Computed values

Q: What does r²SCAN give for Rh impurity at the coincidence interface of (111)-oriented Cu and (0001)-oriented Ru (A = 0.72 nm² per solute, coincidence lattice of 13:12 surface meshes, azimuthal rotation 16.1°, Ru strained by -2.7% and -2.7%) (remark: not checked against measurements; an idealized interface, with no sites tried inside the Ru; the conductor would break within itself first)?
A: The ΔE_seg^s, bulk Cu substitutional site → Cu fracture surface (negative if segregation is favored) is 0.09 eV.

Task: estimate the r²SCAN result for Si at the Cu(111)/B1-TaN(111) CSL interface (Ta termination) (one solute atom per 0.72 nm², with TaN strained -2.3% and -2.3% to fit a 13:9 surface-cell match at 13.9° rotation) (remark: not checked against measurements; an idealized interface, with no sites tried inside the TaN; the partner has distorted; the conductor would break within itself first).
Answer: ΔE_seg^s, bulk Cu substitutional site → Cu fracture surface (negative if segregation is favored) -0.43 eV